formula & symmetry & system & functional & remark & result \\
\hline
bixbyite In2O3 & Ia-3 & selenium atom occupying an oxygen lattice site (Se_O), 1×10²⁰ cm⁻³ defects in the +4 charge state, Se displaced on relaxation into an interstitial–vacancy-like pair, without phonon–carrier scattering & r2SCAN + T-matrix and Boltzmann transport & this method missed its lab check on dopants that give free carriers; the defect's scattering is probably a little low & LTC at room temperature with the defect modelled solely by changes in interatomic force constants 7.66 W m-1 K-1 \\
the aqueous cleavage of the Si-O bond of Si(CH3)(OH)2-OSi(OH)3 (a cluster model of a low-k organosilicate) by H2F3⁻ & - & 3 further explicit waters, etchant at 1 mol/L, associative path & ωB97M-V/SMD//B3LYP-D4 & this method missed its lab check & electronic energy change on forming the reactant complex from the isolated reactants -78.3 kJ/mol; TS1 electronic energy relative to infinitely separated reactants (Si-F bond forming, 2 H transfers) -16.2 kJ/mol; electronic energy of adduct IM1 with respect to the separated reactants -34.8 kJ/mol; electronic energy ΔE of the second TS (transfer of H) measured from the separated reactants -44.9 kJ/mol; electronic energy change on forming the second intermediate (an adduct) from the isolated reactants -44.8 kJ/mol; electronic energy of the third transition state (Si–O bond breaking) with respect to the separated reactants -40.1 kJ/mol \\
HfZrO4 & Pc & fluorine-yttrium pair (F_O–Y_Hf), polar orthorhombic phase, Hf and Zr in alternate (001) planes, charge -1, spin 1/2, on the O site with 1 Hf and 2 Zr at a mean 2.11 Å, about C1 symmetry, nucleus: Hf with 7 O at 2.05 to 2.25 Å, 3.23 Å from the atom with the most spin & HSE06 & hardly checked against measurements for such a metal; this charge is never the stable one; the isotropic part lacks core polarization & smallest-magnitude principal value of the ¹⁷⁷Hf hyperfine tensor -1.79 MHz; intermediate-magnitude principal value of the ¹⁷⁷Hf hyperfine tensor -10.2 MHz; largest-magnitude principal value of the ¹⁷⁷Hf hyperfine tensor -12.4 MHz \\
bare wurtzite ZnO(10-10) & - & ordered monolayer of the sulfonic acid C10H5F17O3S (R-SO3H → RSO3* + H*, R = 1H,1H,2H,2H-perfluorodecyl, H* on a surface anion), 1.99 molecules per nm², 1 per cell & r2SCAN+rVV10 on rev-vdW-DF2 geometries & this kind of calculation missed its lab check; such changes were mostly too negative & coating-induced work function change Δφ from the vacuum level shift under flat-band conditions 0.88 eV \\
a Si dangling bond (backed by two Si and one O) near the interface of HfO2/SiO2 on Si(001) (model 2) & - & 0.5 Å into the Si from interface 1, the upper (001) face of Si against SiO2, total charge -1, reaction: Si-H + H in a bond of the channel → bare Si + H2 & r2SCAN + transition-state theory with a kT/h prefactor & one path at one site in one model; the bonds that change differ from those named; an end point may not be fully relaxed; the reactants have a lower arrangement; the same calculation in HSE06 missed its lab check & log10 of the ZPE-corrected forward rate constant in s⁻¹ at 125 °C 0.2; log10 of the ZPE-corrected forward rate constant in s⁻¹ at 400 °C 5.7 \\
Ru(0001) covered by a quarter monolayer of hcp-hollow O in a (2×2) structure & - & band of the bend of CH bonded to two C and Ru (mixed with the skeletal bend at CH bonded to two C and Ru; the 4th highest in wavenumber of 5 such; 11 modes per cell) at the reacting site after the step RuCp2 → C10H9Ru* + H* (RuCp2 dissociates at a C-H bond of a ring), in-plane cell area of 1.0 nm² & r2SCAN+rVV10 & such values missed their lab check in r2SCAN+rVV10; the product may have lower forms & harmonic vibrational frequency of the band's lowest mode 813 cm⁻¹; harmonic vibrational frequency of the band's highest mode 908 cm⁻¹ \\
β-Ga2O3 & - & beryllium-silicon pair (Be_Ga–Si_Ga), charge +1, spin 1/2, on the Ga site with 4 O at a mean 1.84 Å and the Ga site with 4 O at a mean 1.84 Å, about Cs symmetry, nucleus: O with 1 Be at 1.60 Å and 2 Ga at 1.83 to 1.93 Å, 2.7 Å from the atom with the most spin, mean of 2 alike & PBEsol on HSE06 geometries & - & ¹⁷O isotropic hyperfine coupling constant -3.89 MHz; ¹⁷O dipolar hyperfine coupling T (A∥ = a_iso + 2T) -11.9 MHz; ¹⁷O nuclear quadrupole coupling e²Qq/h 4.47 MHz; Voronoi spin population of the atom 0.075 electrons \\
amorphous gallium zinc oxide with an atomic Ga:Zn ratio of 1:1 & - & Ga atom (neighbours O at 1.82, 1.84, 1.90 and 1.95 Å; nearest metal Ga at 3.06 Å; 2.1 Å from the defect) at an O vacancy (charge +2; the missing O was bonded to 2 Ga and 1 Zn; nearest metals Zn at 2.1 Å, Ga at 2.1 Å, Ga at 2.5 Å, Ga at 3.1 Å and Ga at 3.7 Å) & r2SCAN & such values missed their lab check; a learned potential made the glass; includes a lasting rearrangement of the glass & ⁷¹Ga quadrupole coupling constant (C_Q) 25.2 MHz; electric field gradient asymmetry parameter 0.57 \\
aniline adsorbed on bare Ge(111), with adatoms and rest atoms (2×2) & - & non-dissociative adsorption, θ = 0.60 nm⁻² & r2SCAN+rVV10 & a bond of the surface opens & Bader net charge on the adsorbed molecule or its fragments 0.11 e; vacuum-level change caused by the adsorbate -0.53 eV \\
amorphous indium gallium zinc oxide with an atomic ratio of In:Ga:Zn = 4:1:1 & - & Ga atom (bonded to 5 O at 1.86 to 2.09 Å), defect-free quenched configuration #7 & HSE06 on r2SCAN geometries & such values missed their lab check; a learned potential made the glass; the sign means little, as η is near 1 & ⁷¹Ga quadrupole coupling constant (C_Q) -26.0 MHz \\
cubic BN (F-43m) with Se/(Se+N) = 6.25% (5.3×10²¹ cm⁻³) & - & periodically repeated neutral dopants, lattice constants fixed at the undoped r2SCAN values, no SOC & LAK on r2SCAN geometries & not checked against measurements & ε_F − ε_c for rigid undoped-host bands at matched electron concentration 1.097 eV; Fermi-level density of states N(E_F) for the same number of electrons in rigid host bands 8.2e+21 per eV per cm³ \\
Si vacancy near the interface of nitrided SiO2 on Si(110) & - & d = 2.7 Å into Si from interface 1, 4 bonded Si neighbours & HSE06 & one site in one model; one charge is only metastable; a nearby site is lower; a lower state of another sort isn't counted; this method missed its lab check & defect level (-1/-2) above E_V of silicon 1.15 eV; CTL (-1/-2) depth below the Si CBM -0.03 eV; thermodynamic charge-state transition energy (-1/-2) measured from the valence band top of amorphous SiO2 4.63 eV; (-1/-2) charge transition level below the CBM of amorphous SiO2 2.84 eV \\
reaction Si3H8(a) + F(a) → SiH3SiH2SiH2(a) + HF(a) on Si-terminated (112) tetragonal MoSi2 precovered to 14.5 F per nm² & - & in-plane cell area 1.24 nm² & optB88-vdW//rev-vdW-DF2 & the same calculation in rev-vdW-DF2 missed its lab check on clean surfaces' barriers; the surface itself rearranges; the layer rearranges into a lower form than its reference; the layer has a lower arrangement that the search missed; the barrier may be far too high, as the path may not begin at the reactant's lowest pose; the layer rearranges into a higher form than its reference, and a lower one may exist; may include a further rebuilding of the surface & energy barrier measured from the isolated adsorbed reactants 3.37 eV \\
clean C54-TiSi2(001) & - & O atom (bonded to C, and to Si and Ti of the surface; one of 2 alike) of intact adsorbed Mo(CO)6, surface coverage 0.64 nm⁻² & PBEsol ΔSCF on r2SCAN+rVV10 geometries & not checked against measurements; the thin slab distorts; the surface is metastable, as it has a lower form; at best metastable, as a reacted form is lower & O 1s XPS chemical shift (work function of the adsorbate-free surface added) from O bound to C in gas-phase molybdenum hexacarbonyl -4.13 eV \\
Si on In's site near the interface of amorphous HfO2 on amorphous In3GaZn2O8 & - & 0.4 Å into the amorphous In3GaZn2O8 from interface 2, at a site bonded to 6 O & r2SCAN & one site in one model; shallow levels aren't counted; includes a wider rearrangement of the stack & stable charge q between the valence and conduction band edges of a-In3GaZn2O8 1 e \\
bare W(110) surface & - & band of the Mo-O stretch of O bonded to Mo and two W (mixed with the symmetric W-O stretch of O bonded to Mo and two W; one mode per cell) at the reacting site before the step MoO2Cl* → MoO2* + Cl* (earlier: MoO2Cl2 dissociates at its bond to Cl), in-plane cell area of 1.1 nm² & PBEsol & not checked against measurements; other bonds also changed, which the equation doesn't show & infrared intensity per cell for polarization perpendicular to the surface 0.0 km/mol \\
Al(N(CH3)2)2(Me-amd) adsorbed on Al/Cu-terminated η2-CuAl(001) (axes b < c < a) & - & Me-amd: N,N'-dimethylacetamidinate & optB88-vdW//rev-vdW-DF2 & the same calculation in rev-vdW-DF2 missed its lab check & ΔE_ads (negative for stable adsorption) -3.19 eV; formation energy ΔE_f with respect to solid aluminum and gaseous CH4, NH3 and H2 3.12 eV \\
SiH2I on Co/Si-terminated CoSi(100) + 3.2 Me-amd/nm² precoverage & - & 1.56 nm² cell, Me-amd: N,N'-dimethylacetamidinate & RPBE//rev-vdW-DF2 & the same calculation in rev-vdW-DF2 missed its lab check on clean surfaces; the layer has a lower arrangement that the search missed & E_form (ref. SiH4(g), HI(g), H2(g)) -0.11 eV \\
the third transition state in the aqueous cleavage of the Si-N bond of Si(NH2)2(OH)-NHSiH3 (a cluster model of silicon nitride) by HF & - & 1 further explicit water, etchant at 1 mol/L, associative path; at this point: Si-N breaks & B3LYP-D4/C-PCM & - & length of the Si–N bond to the leaving group 2.628 Å; imag. freq. (abs. value) 118 cm⁻¹ \\
OH-terminated α-cristobalite SiO2(101) with 4.9 single Si-OH groups per nm² & - & band of the bend of OH bonded to La and Si (mixed with the Si-O stretch of OH bonded to La and Si; the 3rd highest in wavenumber of 3 such; one mode per cell) at the reacting site before the step La-O-H* + Hf(NMe2)4 → La-O-Hf(NMe2)3* + HNMe2 (earlier: LaCp3 binds at O-H and loses Cp as CpH, then H2O replaces the grafted group's Cp with OH, releasing CpH (twice)), in-plane cell area of 1.6 nm² & rev-vdW-DF2 & such values missed their lab check in r2SCAN+rVV10; other bonds also changed, which the equation doesn't show & harmonic vibrational wavenumber ν̃ 909 cm⁻¹ \\
the gas-phase protolysis Co(EtCp)2 + N2H4 → Co(NH2NH)(EtCp) + EtCpH & - & EtCpH: 1-ethylcyclopentadiene & PW6B95-D3(BJ)//ωB97X-D3(BJ) & the same calculation in ωB97M-V missed its lab check on activation energies & enthalpy of the doublet transition state relative to the separated reactants at 298 K 126.7 kJ/mol \\
substitutional aluminum (Al_Zr) near the interface in an amorphous ZrO2-on-Al2O3 stack, both layers amorphous & - & layer: amorphous ZrO2, distance from interface 1: 0.7 Å, bonded atoms: 7 O & TASK & one site in one model; shallow levels aren't counted; includes a wider rearrangement of the stack & lowest-formation-energy charge state with the Fermi level at the valence band edge of amorphous ZrO2 1 e; stable charge state with the Fermi level at the conduction band minimum of a-ZrO2 -1 e \\
amorphous In-Ga oxide (In:Ga = 3:1) & - & hydroxyl's O at interstitial H (charge -1; with two electrons trapped on metals) & r2SCAN ΔSCF & a learned potential made the glass; most sites may ionize in a larger cell; some sites aren't minima in HSE06; some sites include a lasting rearrangement of the glass; most sites are probably less stable than at charge +1 & site-to-site variation (1σ) in the O 1s core-level shift across 32 sites 0.45 eV \\
amorphous indium gallium oxide with an atomic In:Ga ratio of 1:5 & - & Ga atom (bonded to 5 O at 1.86 to 2.13 Å), defect-free quenched configuration #7 & HSE06 on r2SCAN geometries & such values missed their lab check; a learned potential made the glass; the sign means little, as η is near 1 & ⁷¹Ga quadrupole coupling constant (C_Q) -14.4 MHz \\